[PBEsol] Cu3AgGe2S4Te2 (space group P1): aggregate shear-wave velocity V_S = 2.222 km s⁻¹, θ_D^el = 267.9 K
[PBEsol] CaGa2SiN4 (space group I-42m), 6 GPa: cell volume per atom = 11.1 A^3/atom
[PET-OMAD-S (machine-learned potential)] HfTaC2 (space group Pmmn): bulk modulus B_0 = 269 GPa
[HSE06] Fe6Ni3SiGe2 (space group Imm2): cell volume per atom = 11.8 A^3/atom
[optB86b-vdW] Sc2As (space group P4/nmm): formation enthalpy = -1.03 eV atom⁻¹
[MS-B86bl] Ti6PtIn (space group Pm-3): formation enthalpy = -0.42 eV atom⁻¹
[r²SCAN] Ca8SeSTe6 (space group Pmm2): formation enthalpy = -1.88 eV atom⁻¹
[r²SCAN] Mg3AsCl3 (space group Pm-3m): density ρ = 2.880 g cm⁻³, average nearest-neighbor distance = 2.636 Å, a-axis length = 5.273 Å, average Mg-site bond length (6 nearest neighbors) = 2.636 Å
[mBEEF] Ag8B3C (space group Pm-3m): cell volume per atom = 14.5 A^3/atom
[optB88-vdW] Ba3Ti2S6 (space group I4/mmm) (remark: doubtful: it includes the strain energy of another functional's geometry): formation enthalpy = -2.02 eV atom⁻¹
[r²SCAN] BaPtAl3 (space group I4mm): cell volume per atom = 22.2 A^3/atom
[PBEsol] Cd3HgTe4 (space group P-4m2): density ρ = 6.342 g cm⁻³, average nearest-neighbor distance = 2.813 Å, a-axis length = 4.600 Å, unit cell dimension c = 12.97 Å, average Hg-site bond length (4 nearest neighbors) = 2.819 Å
[PBEsol] ReFe2In (space group Fm-3m), at the lattice parameters of MnFe2In (remark: without LO-TO splitting): highest optical phonon frequency at Γ = 253 cm⁻¹
[LDA] half-Heusler LiInGe (space group F-43m): density of states within about 0.2 eV of the Fermi energy = 0.038 states/eV per atom
[rVV10] SnGe3Se4 (space group Pm): bulk modulus B_0 = 29 GPa
[r²SCAN] BeMg2Zn2Te5 (space group R3m): orientationally averaged effective hole mass (harmonic average) = 0.340 m0
[N12] half-Heusler HfRhBi: formation enthalpy = -0.60 eV atom⁻¹
[HSE03] KNa2TlBrCl3 (space group Pm): computed band gap = 4.30 eV
[HSE06] InNbO4 (space group C2/m): computed band gap = 5.06 eV
[rVV10] SnPbSeTe (space group P63mc) (remark: without LO-TO splitting): highest optical phonon frequency at Γ = 175 cm⁻¹
[HSE06] NbIrCo2 (space group P4/mmm), +1.6% biaxial strain in the (110) plane: density of states within about 0.2 eV of the Fermi energy = 0.320 states/eV per atom, average Fermi velocity = 5.182 10⁵ m/s, E_strained − E_unstrained = 11.80 meV atom⁻¹, mean in-plane stress σ_∥ (positive = tensile) = 9.143 GPa
[HSE06] Nb3W2Mo (space group Amm2): formation enthalpy = -0.07 eV atom⁻¹
[SevenNet-0 (machine-learned potential)] delta-WN (space group P-6m2), +1% biaxial strain in the (10-10) plane (remark: without LO-TO splitting): highest optical phonon frequency at Γ = 290 cm⁻¹
[PBEsol] Be3Cd2Zn2Te7 (space group R3m): elastic stiffness coefficient c13 = 30.38 GPa, elastic stiffness coefficient c33 = 104.3 GPa, elastic stiffness coefficient c44 = 21.22 GPa, isotropic Poisson ratio (VRH) = 0.292, isotropic aggregate V_P = 3.819 km s⁻¹, aggregate shear-wave velocity V_S = 2.068 km s⁻¹